When Pnnm RuAs2(001) on Fm-3m HfO2(111), fit 2 is calculated with r2SCAN+rVV10 with HSE06 band edges, the valence band step from HfO$_2$ to RuAs$_2$ is 3.14 eV and the conduction band step from HfO$_2$ to RuAs$_2$ is -1.30 eV.

When TiO$_2$(100) (P4$_2$/mnm)/AlF$_3$(01$\bar{1}$2) is calculated with r2SCAN+rVV10 with HSE06 band edges, the valence band step from AlF$_3$ to TiO$_2$ is 2.63 eV and the conduction band step from AlF$_3$ to TiO$_2$ is -4.74 eV.

We ran r2SCAN+rVV10 on Nb$_3$Sn(110) deposited on Ti$_3$InN(110) and found that its separation work is 4.84 J m⁻², its shortest nearest-neighbour distance across the interface is 2.64 Å and its work function of Nb$_3$Sn minus that of Ti$_3$InN is 0.268 eV.

We ran r2SCAN+rVV10 with HSE06 band edges on Cu$_2$CdSiSe$_4$(010)/CuPN$_2$(110) and found that its valence band step from CuPN$_2$ to Cu$_2$CdSiSe$_4$ is 0.480 eV and its conduction band step from CuPN$_2$ to Cu$_2$CdSiSe$_4$ is -1.23 eV.